First-principles data

hexagonal MoRu2Co (space group P-6m2), (11-20) face, 8.1-Å-thick slab; r2SCAN+rVV10; surface energy 2.9 J/m2
tetragonal Fe2PtNiN (space group P4/mmm); r²SCAN; density of states within about 0.4 eV of the Fermi level 0.584 states/eV per atom; spin polarisation near the Fermi level -65.80 %; largest spin moment on one atom 2.891 μB
wolframite-type ScNbO4 (space group P2/c), Zn substituting for Sc, 1 in 8; HSE06 (remark: doubtful: it includes the strain energy of another functional's geometry); substitution energy 8.9 eV
trigonal InGaSSe (space group P3m1), nanosheet, number of layers: 1; PET-OMAD-S+D3(BJ) (machine-learned potential); cleavage energy 0.5 J/m2
rhombohedral VTlF2 (space group R-3m); CHGNet 0.3.0 (machine-learned potential) (remark: without LO-TO splitting); top optical phonon 361 cm-1
trigonal Hf2TaSe3Te3 (space group P3m1), neutral antisite tantalum on the hafnium sublattice (next to 6 Te), vs. pure elements, 36 atoms/cell; HSE06+D3(BJ) (remark: doubtful: it includes the strain energy of another functional's geometry); defect formation energy 1.8 eV
triclinic Hg10SSeTe8 (space group P1), phosphorus dopant on a tellurium site (site 7 of 8), site fraction 1/16; r²SCAN; substitution energy 1.0 eV
In2Ga2BAs5 (space group Cm); HSE06; shortest distance between two atoms 2.091 Å
rhombohedral In5P3As2 (space group R-3m), (11-20) face, 5.8-Å-thick slab; r²SCAN; mean distance to the nearest neighbour 2.596 Å; distance between the film's outermost nuclei 4.965 Å; shortest distance between two atoms 2.174 Å
MnCo4Pd (space group P2/m); PBEsol; bulk modulus 193 GPa
CdCN2 (space group R-3m), Ir substituting for Cd, 1 in 8; r²SCAN (remark: doubtful); mean distance from the doped site to its 6 nearest neighbours 2.131 Å
trigonal Sc5AlN6 (space group P-3m1); r2SCAN+D3(BJ); calculated widest gap near the Fermi level 0.465 eV; calculated gap between filled and empty levels 0.465 eV
monoclinic InAlSe2 (space group C2/c), (001) face, 22.1-Å-thick slab; PBEsol; electron affinity 4.3 eV
trigonal AgCu3Al2 (space group P3m1), (11-20) face, 6.9-Å-thick slab; HSE06 (remark: doubtful: it includes the strain energy of another functional's geometry); surface energy 1.1 J/m2
tetragonal Al2SiSe (space group I-42d); HSE06; volume 23 Å³/atom
hexagonal Ca2Cu3Ga (space group P6_3/mmc), neutral gallium vacancy, vs. pure elements, 36 atoms/cell; MACE-MPA-0 (machine-learned potential); defect formation energy 1.9 eV